DFT results

Compound  Space group  Functional  Anisotropic Migdal–Eliashberg critical temperature Tc calculated with r²SCAN [K]
NiZnSi  P4/nmm  anisotropic Eliashberg theory in r2SCAN  1.2